Ge at the Ir(111)/TiN(111) coincidence interface with Ti-terminated TiN, solute replacing the most compressed Ir atom, one per 1.02 nm², 16:13 surface-cell coincidence, 13.9° rotation, strain on TiN 0.8% and 0.8% by r2SCAN (remark: not checked against measurements; an idealized interface, with no sites tried inside the TiN) -> segregation energy from a substitutional site in bulk Ir (negative if bound) -0.09 eV
sigma-5 (210)[001] symmetric tilt grain boundary in fcc Ir with In impurity, Γ = 1/0.83 atoms/nm² by r2SCAN (remark: this method missed its lab check) -> segregation energy from a substitutional site in bulk Ir (negative if bound) (most stable site) -1.13 eV
Pd at the Ir(111)/α-quartz SiO2(0001) coincidence interface with O-terminated SiO2, solute replacing the most compressed Ir atom, one per 0.83 nm², 13:4 surface-cell coincidence, 13.9° rotation, strain on SiO2 -0.4% and -0.4% by r2SCAN (remark: not checked against measurements; an idealized interface, with no sites tried inside the SiO2; the partner has distorted) -> segregation energy from a substitutional site in bulk Ir (negative if bound) 0.19 eV
titanium at the coincidence-lattice interface of iridium (111) with the tantalum-terminated (0001) face of WC-type TaN, one solute per 1.02 nm² of interface, lattice-matched at 16:13 surface cells with a 13.9° twist, mismatch strain of 2.7% and 2.7% taken up by TaN by RPBE (remark: not checked against measurements; an idealized interface, with no sites tried inside the TaN) -> segregation energy from a substitutional site in bulk Ir (negative if bound) (most stable site) 0.12 eV
Mn at the coincidence interface of Ir(111) with two sheets of graphene, solute substituted into the most open Ir site, one per 0.83 nm², 13:16 surface cells matched, rotation angle 13.9°, graphene strains -0.5% and -0.5% by r2SCAN+rVV10 (remark: not checked against measurements; an idealized interface, with no sites tried inside the graphene) -> segregation energy from a substitutional site in bulk Ir (negative if bound) -0.24 eV
Ru at the coincidence interface of Ir(111) with Si-terminated 3C-SiC(111), one solute atom per 0.77 nm², matched at 4:3 surface cells, rotated by 30°, SiC strained by 1.9% and 1.9% by RPBE (remark: not checked against measurements; an idealized interface, with no sites tried inside the SiC) -> segregation energy from a substitutional site in bulk Ir (negative if bound) (most stable site) 0.00 eV